Crystal; Symmetry; Case; Functional; Remark; Result; expt.
As2Ga3Sb; I-4m2, #119; (100) surface, 8.2 Å thick; DFT-PBE; -; calculated band gap 0.74 eV; -
MgO3Si; C2/m, #12; -; DFT-PBE; -; formation energy -2.59 eV per atom; MgO3Si (I): formation enthalpy -1548.9 kJ/mol (298.15 K, HF solution calorimetry)
C4CrTi4V; C2/m, #12; neutral antisite Cr on the Ti sublattice (site 1 of 2), simulation box of 30 atoms; DFT (LDA); -; "mean outward shift of the defect site's first shell of neighbours -0.048 Å; largest shift of a host atom 0.055 Å"; -
CdZnS2; P3m1; neutral Li interstitial, 36-atom cell, from the pure elements; DFT-PBEsol; doubtful; formation energy 0.15 eV; -
orthorhombic B2Ru; -; (100) surface, 7.1 Å thick; PW91; -; work function 4.95 eV; -
wurtzite CuI; P63mc, #186; (10-10) surface, 3.7 Å thick; PBE+D3; -; surface energy 0.31 J/m²; -
1T-PtTe2; -; (10-10) surface, 10.5 Å thick; DFT-PBE; doubtful: it includes the strain energy of another functional's geometry; surface energy 0.45 J/m²; -
pyrite-type AuSb2; -; -; DFT-PBE; -; density of states within about 0.4 eV of the Fermi level 0.428 states/eV per atom; -